Calculated properties

With the study of a defect (r2SCAN, against HSE06's band edges), we obtain for the Cu interstitial in SnGe$_4$O$_9$ in C2 a defect formation energy E$_f$ (E$_F$ at midgap, most favorable chemical potentials) of 0.95 eV and an E$_f$(Cu_i) at E$_F$ = E$_{VBM}$ + E$_g$/2 with μ_Cu at its elemental value of 0.95 eV.
With the study of a defect (r2SCAN+rVV10, against HSE06's band edges), we obtain for the Cl interstitial in calcite-type AlBO$_3$ in R$\bar{3}$c a defect formation energy E$_f$ (E$_F$ at midgap, most favorable chemical potentials) of 10.02 eV and an E$_f$(Cl_i) at E$_F$ = E$_{VBM}$ + E$_g$/2 with μ_Cl at its elemental value of 8.82 eV.
Calculations on Be on Ga's site in MgGa2SiN4 in Pmn21 with the study of a defect (r2SCAN, against HSE06's band edges, with one trapped carrier's self-interaction removed) yield a defect formation energy E$_f$ (E$_F$ at midgap, most favorable chemical potentials) of 1.22 eV.
With the study of a defect (r2SCAN, against HSE06's band edges), we obtain for substitutional Ca on the Bi site in tetragonal scheelite BiVO$_4$ a defect formation energy E$_f$ (E$_F$ at midgap, most favorable chemical potentials) of 0.16 eV.
Calculations on substitutional N on the O site in Cu$_2$GaAlO$_4$ in P2/c with the study of a defect (r2SCAN, against HSE06's band edges, with one trapped carrier's self-interaction removed) yield a defect formation energy E$_f$ (E$_F$ at midgap, most favorable chemical potentials) of 2.99 eV.
Calculations on the F interstitial in Sc$_2$Si$_2$O$_7$ in P4$_3$2$_1$2 with the study of a defect (r2SCAN, against HSE06's band edges) yield a defect formation energy E$_f$ (E$_F$ at midgap, most favorable chemical potentials) of 2.11 eV and an E$_f$(F_i) at E$_F$ = E$_{VBM}$ + E$_g$/2 with μ_F at its elemental value of -0.95 eV.
Calculations on the H interstitial in orthorhombic perovskite ErAlO$_3$ with the study of a defect (r2SCAN, against HSE06's band edges) yield a defect formation energy E$_f$ (E$_F$ at midgap, most favorable chemical potentials) of 2.69 eV.
Calculations on substitutional P on the S site in As$_2$S$_{11}$ in P1 with the study of a defect (r2SCAN+rVV10, against HSE06's band edges) yield a defect formation energy E$_f$ (E$_F$ at midgap, most favorable chemical potentials) of 1.59 eV.
Calculations on Ca on La's site in La2MgTe3Se in Pnma with the study of a defect (r2SCAN, against HSE06's band edges, with one trapped carrier's self-interaction removed) yield a defect formation energy E$_f$ (E$_F$ at midgap, most favorable chemical potentials) of 0.27 eV.
With the study of a defect (r2SCAN+rVV10, against HSE06's band edges), we obtain for the H interstitial in Pb$_3$SnTe$_4$ in P4/mmm a defect formation energy E$_f$ (E$_F$ at midgap, most favorable chemical potentials) of 1.76 eV.
Calculations on the H interstitial in PbTe in Cmcm with the study of a defect (r2SCAN+rVV10, against HSE06's band edges) yield a defect formation energy E$_f$ (E$_F$ at midgap, most favorable chemical potentials) of 1.51 eV.
Calculations on a magnesium antisite on the aluminum site (Mg_Al) in MgAl2TeSeS2 in R3m, No. 160 with the study of a defect (r2SCAN+rVV10, against HSE06's band edges, with one trapped carrier's self-interaction removed) yield a defect formation energy E$_f$ (E$_F$ at midgap, most favorable chemical potentials) of 0.25 eV.
With the study of a defect (r2SCAN+rVV10, against HSE06's band edges), we obtain for substitutional S on the Cl site in K$_6$Pd$_3$Br$_4$Cl$_8$ in Amm2 a defect formation energy E$_f$ (E$_F$ at midgap, most favorable chemical potentials) of 2.37 eV.
With the study of a defect (r2SCAN, against HSE06's band edges), we obtain for substitutional As on the Se site in Zn$_2$Al$_2$Se$_5$ in C2 a defect formation energy E$_f$ (E$_F$ at midgap, most favorable chemical potentials) of 1.06 eV.
With the study of a defect (r2SCAN, against HSE06's band edges), we obtain for the Co interstitial in BeAl$_2$SiN$_4$ in Pmn2$_1$ a defect formation energy E$_f$ (E$_F$ at midgap, most favorable chemical potentials) of 5.51 eV and an E$_f$(Co_i) at E$_F$ = E$_{VBM}$ + E$_g$/2 with μ_Co at its elemental value of 5.51 eV.
With the study of a defect (r2SCAN+rVV10, against HSE06's band edges), we obtain for the H interstitial in AgW$_2$S$_4$I in P2/c a defect formation energy E$_f$ (E$_F$ at midgap, most favorable chemical potentials) of 1.64 eV.
With the study of a defect (r2SCAN+rVV10, against HSE06's band edges, with one trapped carrier's self-interaction removed), we obtain for P on S's site in CdBe3S4 in I-42m a defect formation energy E$_f$ (E$_F$ at midgap, most favorable chemical potentials) of 0.96 eV.
With the study of a defect (r2SCAN, against HSE06's band edges), we obtain for the H interstitial in InAl$_3$Sb$_4$ in I$\bar{4}$2m a defect formation energy E$_f$ (E$_F$ at midgap, most favorable chemical potentials) of 1.76 eV.
With the study of a defect (r2SCAN, against HSE06's band edges, with one trapped carrier's self-interaction removed), we obtain for N on Se's site in BeInAl2AsSe3S in P1 a defect formation energy E$_f$ (E$_F$ at midgap, most favorable chemical potentials) of 2.12 eV.
Calculations on substitutional Hf on the Ta site in TlCu$_2$TaS$_4$ in Ama2 with the study of a defect (r2SCAN, against HSE06's band edges, with one trapped carrier's self-interaction removed) yield a defect formation energy E$_f$ (E$_F$ at midgap, most favorable chemical potentials) of 0.49 eV.
With the study of a defect (r2SCAN, against HSE06's band edges, with one trapped carrier's self-interaction removed), we obtain for substitutional K on the Ba site in Ba$_3$ZnO$_4$ in R$\bar{3}$c a defect formation energy E$_f$ (E$_F$ at midgap, most favorable chemical potentials) of -0.65 eV.
Calculations on the H interstitial in TiSi$_5$O$_{12}$ in C2 with the study of a defect (r2SCAN, against HSE06's band edges) yield a defect formation energy E$_f$ (E$_F$ at midgap, most favorable chemical potentials) of 0.75 eV.
Calculations on the H interstitial in enargite-type Cu$_3$PSe$_4$ with the study of a defect (r2SCAN, against HSE06's band edges) yield a defect formation energy E$_f$ (E$_F$ at midgap, most favorable chemical potentials) of 1.79 eV.
Calculations on substitutional Br on the Se site in Cd$_4$Se$_3$S in P$\bar{4}$3m with the study of a defect (r2SCAN, against HSE06's band edges) yield a defect formation energy E$_f$ (E$_F$ at midgap, most favorable chemical potentials) of -0.38 eV.
With the study of a defect (r2SCAN+rVV10, against HSE06's band edges, with one trapped carrier's self-interaction removed), we obtain for substitutional Sb on the Te site in BaCdTe$_2$ in I4/mcm a defect formation energy E$_f$ (E$_F$ at midgap, most favorable chemical potentials) of 0.81 eV.
Calculations on the H interstitial in BSe in C2/m with the study of a defect (r2SCAN+rVV10, against HSE06's band edges) yield a defect formation energy E$_f$ (E$_F$ at midgap, most favorable chemical potentials) of 2.27 eV.
With the study of a defect (r2SCAN, against HSE06's band edges), we obtain for the H interstitial in Ba$_3$Ge$_2$Te$_6$ in R$\bar{3}$c a defect formation energy E$_f$ (E$_F$ at midgap, most favorable chemical potentials) of 1.67 eV.
With the study of a defect (r2SCAN+rVV10, against HSE06's band edges), we obtain for a missing O atom in InAlO$_3$ in Pnma a defect formation energy E$_f$ (E$_F$ at midgap, most favorable chemical potentials) of 0.57 eV.
With the study of a defect (r2SCAN+rVV10, against HSE06's band edges, with one trapped carrier's self-interaction removed), we obtain for Mg on Sc's site in BiSc4IrSb4I30 in P1 a defect formation energy E$_f$ (E$_F$ at midgap, most favorable chemical potentials) of -0.17 eV.
Calculations on substitutional Ni on the Cu site in K$_4$Cu$_2$Te$_2$S in P$\bar{1}$ with the study of a defect (r2SCAN, against HSE06's band edges) yield a defect formation energy E$_f$ (E$_F$ at midgap, most favorable chemical potentials) of 0.47 eV.
Calculations on the H interstitial in Cu$_2$BeSiTe$_4$ in Pc with the study of a defect (r2SCAN, against HSE06's band edges) yield a defect formation energy E$_f$ (E$_F$ at midgap, most favorable chemical potentials) of 1.50 eV.
With the study of a defect (r2SCAN, against HSE06's band edges), we obtain for substitutional Li on the Be site in CuBe$_2$InSe$_4$ in I$\bar{4}$ a defect formation energy E$_f$ (E$_F$ at midgap, most favorable chemical potentials) of 0.21 eV.